An O atom (bonded to 2 In, 1 Ga and 1 Zn; 3.67 Å from the defect) at interstitial H (charge -1; as a hydroxyl; nearest metals Zn at 2.2 Å, Zn at 2.3 Å, In at 2.5 Å, In at 2.6 Å and In at 2.7 Å) in amorphous InGaZnO4 generated with a cooling rate of 270 K/ps was studied in HSE06 on r2SCAN geometries (remark: such values missed their lab check; a learned potential made the glass; metals trap two of the electrons, and in HSE06 such forms are almost never as stable as charge +1; includes a lasting rearrangement of the glass), where its quadrupole coupling C_Q of ¹⁷O equals 2.47 MHz.